Computed values

| crystal | space group | system | theory | remark | result | experimental value |
|---|---|---|---|---|---|---|
| Cd2 Hg1 Mg2 Te5 | No. 160 | - | PBEsol | - | formation energy -0.51 eV/atom | - |
| Y1 Zn4 Zr1 | No. 216 | - | rSCAN | doubtful: it includes the strain energy of another functional's geometry | formation energy -0.30 eV/atom | - |
| Au1 Ba2 Sr2 Zn1 | No. 115 | - | HISS | - | theoretical Eg 0.00 eV | - |
| LiTiRhSn | F-43m | - | mTASK | - | theoretical Eg 1.50 eV | - |
| Bi1 Br1 Se1 | No. 11 | under +3.38% shear between [010] and [100] | r²SCAN+D3(BJ) | - | lowest ω_opt(Γ) (< 0 if imaginary) 29.21 cm-1 | - |
| zinc-blende InBi | - | - | AK13 | - | theoretical Eg 0.00 eV | - |
| As4 Ba1 Pb4 Sr1 | No. 10 | - | HSEsol | doubtful: the gap is so narrow that the bands may be crossed or inverted | theoretical Eg 0.07 eV | - |
| Fe1 O6 Pb2 W1 | No. 225 | - | LDA | - | net magnetization 0.40 Bohr magnetons per atom | - |
| Au1 Cu1 I4 Rb1 Tl1 | No. 5 | -0.5% uniaxial deformation along [100] | rev-vdW-DF2 | - | theoretical lowest direct bandgap 2.103 eV | - |
| Ag1 Cl6 K1 Sn1 | No. 149 | - | PET-OMat-S (machine-learned potential) | - | Hill-averaged shear modulus GH 4.00 GPa; Young's modulus E in the Hill approximation 10.89 GPa; single-crystal elastic constant C11 25.00 GPa; single-crystal elastic constant C12 16.35 GPa; single-crystal elastic constant C13 8.15 GPa; single-crystal elastic constant C33 13.46 GPa | - |
| Cd4HgSeTe4 | I-4 | - | r²SCAN0+SOC | - | average volume per atom 33.3 A^3/atom | - |
| Al1 Na1 Se2 | No. 140 | - | G0W0+BSE | - | real part of the complex refractive index at 589 nm with excitonic effects 2.485 | - |
| Br2 Hg1 O2 Sr2 | No. 12 | - | HSE06 | doubtful: it includes the strain energy of another functional's geometry | formation energy -2.05 eV/atom | - |
| Hg4 Mg1 Se4 Te1 | No. 119 | (001) plane strained biaxially by +2.4% | r2SCAN | - | lattice constant a 4.529 Å; unit cell dimension c 29.51 Å; density 6.969 g/cm³; average nearest-neighbour interatomic distance 2.683 Å; distance from selenium to the closest atom in its first coordination shell 2.602 Å; first-shell Se bond distance (max.) 2.705 Å | - |
| Hf2 Ru1 | No. 164 | - | r2SCAN | without LO-TO splitting | maximum zone-center phonon frequency (no LO-TO splitting) 177 cm-1 | - |
| Pb4 S1 Sn1 Te4 | No. 166 | (10-10) plane strained biaxially by -1% | r²SCAN+rVV10 | - | theoretical Eg 0.54 eV | - |
| C6 Nb3 Ta2 W1 | No. 156 | - | MACE-MPA-0 (machine-learned potential) | without LO-TO splitting | maximum zone-center phonon frequency (no LO-TO splitting) 663 cm-1 | - |
| MoRu3 | Pmmn | - | LDA | - | D(E) averaged from about 0.2 eV below to about 0.2 eV above EF 0.979 states/eV per atom | - |
| SrMgSe4 | I222 | - | r2SCAN | without LO-TO splitting | maximum zone-center phonon frequency (no LO-TO splitting) 248 cm-1 | - |
| O5 Sr2 W1 | No. 15 | (001) plane strained biaxially by +1.2% | PBEsol | - | average volume per atom 14.8 A^3/atom | - |
| Hg3 Se4 Te2 Zn3 | No. 8 | external pressure of 1.5 GPa | Stillinger-Weber (force field) | - | average volume per atom 26.6 A^3/atom | - |
| perovskite GdScO3 | - | +3% uniaxial deformation along [100], cell otherwise fixed | rigid-ion Morse (force field) | - | E(ε) − E(0) 10.35 meV per atom; uniaxial stress σ (positive in tension) 8.421 GPa | - |
| Ag1 Cu1 Ge2 Sr1 | No. 119 | - | r2SCAN | - | D(E) averaged from about 0.2 eV below to about 0.2 eV above EF 0.306 states/eV per atom; direction-averaged Drude plasma frequency 5.586 eV; basal-plane Drude plasma energy ħω_p 5.054 eV; c-axis Drude plasma frequency 6.522 eV; bulk resistivity × MFP, directional mean 14.20 10⁻¹⁶ Ω m²; basal-plane ρλ 16.81 10⁻¹⁶ Ω m² | - |
| Hg1 Te5 Zn4 | No. 160 | - | r2SCAN | - | theoretical lowest direct bandgap 0.870 eV | - |
| S1 Se7 Sn3 Zr1 | No. 156 | - | HISS | - | theoretical Eg 1.34 eV | - |
| Co4 Hf1 Nb1 Si4 | No. 65 | - | v2-sregTM | - | theoretical Eg 0.00 eV | - |
| C1 Ge1 Si4 | No. 8 | - | LDA | - | average volume per atom 16.2 A^3/atom | - |
| Al1 Cu1 Pt2 | No. 123 | - | optB88-vdW | - | D(E) averaged from about 0.4 eV below to about 0.4 eV above EF 0.222 states/eV per atom | - |
| Ag5 Ti3 | No. 38 | - | PBEsol | - | ΔE_mix vs. P63/mmc Ti and P63/mmc Ag 74.00 meV per atom; Poisson's ratio (Hill) 0.364; isotropic aggregate VP 4.491 km/s; transverse acoustic velocity vT in polycrystalline form 2.077 km/s; Debye temperature ΘD from the average sound velocity 273.4 K | - |
| 1T-VTe2 | - | under +6.75% shear between [1-100] and [11-20] | HSE06+D3(BJ) | - | net magnetization 0.42 Bohr magnetons per atom | - |
| Si1 W1 Zr1 | No. 69 | - | PBEsol | - | D(E) averaged from about 0.2 eV below to about 0.2 eV above EF 0.682 states/eV per atom; Hill-averaged shear modulus GH 111.8 GPa; Young's modulus E in the Hill approximation 282.3 GPa; direction-averaged Drude plasma frequency 3.643 eV; bulk resistivity × MFP, directional mean 14.40 10⁻¹⁶ Ω m²; Poisson's ratio (Hill) 0.262 | - |
| chalcopyrite ZnSnAs2 | - | - | r2SCAN | - | lowest ω_opt(Γ) (< 0 if imaginary) 65.92 cm-1; average lattice thermal conductivity at 300 K 17.17 W/m·K; 300 K lattice thermal conductivity (LTC) transverse to the c axis 16.73 W/m·K; lattice thermal conductivity in the c direction at 300 K 18.05 W/m·K; average lattice thermal conductivity of the isotopically pure crystal at 300 K 17.64 W/m·K | thermal conductivity = 7.4 W/(m K) (298 K), thermal conductivity = 15 W/(m K) (chalcopyrite, 300 K) |